According to HSE06, the zirconium–germanium complex (ZrAl–GeAl) in alpha-Al₂O₃ (spin-1/2 center with charge -1 and roughly C3 symmetry) has a N↑ − N↓ summed over all Al atoms of 0.02 electrons, a N↑ − N↓ summed over all Ge atoms of 0.41 electrons, a N↑ − N↓ summed over all O atoms of 0.38 electrons and a N↑ − N↓ summed over all Zr atoms of 0.19 electrons.

At the HSE06 level, the zirconium–magnesium complex (ZrAl–MgAl) in wurtzite AlN (q = +1, S = 1/2, approximate Cs symmetry) shows a N↑ − N↓ summed over all Al atoms of -0.01 electrons, a N↑ − N↓ summed over all Mg atoms of 0.03 electrons, a N↑ − N↓ summed over all N atoms of 0.98 electrons and a N↑ − N↓ summed over all Zr atoms of 0.00 electrons.